crystal & symmetry & system & theory & remark & electron band mass [m_e] \\
\hline
C4H10N2O2 & Pnma & -0.8% biaxial strain in the (100) plane & r2SCAN+D4 & - & 2.16 \\
C3Cl3N3 & C2/c & at 2 GPa & rVV10 & - & 2.09 \\
K2Li2HfS4 & C2/m & - & HISS & doubtful & 0.54 \\
Li$_{2}$HCl & R$\bar{3}$m, no. 166 & +1% biaxial strain in the (0001) plane & WC & - & 0.47 \\